Simulation summary

Formula, Symmetry, Method, ε′(633 nm), Absorptive part ε2 of the complex permittivity for 633 nm light
Bi₃Pt₄Sr₂Sb, P-4m2, r2SCAN+rVV10, -3.4, 16
Pd2Ag2AuIn2, C2/m, r2SCAN, -11, 10